{"formula": "tetragonal Rb2MgH4", "sg": "I4/mmm, no. 139", "case": "using the Cs2MgH4 cell parameters", "xc": "AM05", "elastic constant C33 [GPa]": 7.01, "elastic constant C44 [GPa]": 10.77, "Poisson's ratio (Hill average)": 0.052, "longitudinal speed of sound in a polycrystal [km/s]": 3.071, "transverse speed of sound in a polycrystal [km/s]": 2.110, "elastic Debye temperature [K]": 253.1}
{"formula": "rhombohedral Ca2BO3F", "sg": "R-3c, no. 167", "xc": "B3LYP", "elastic constant C33 [GPa]": 73.97, "elastic constant C44 [GPa]": 2.95, "Poisson's ratio (Hill average)": 0.417}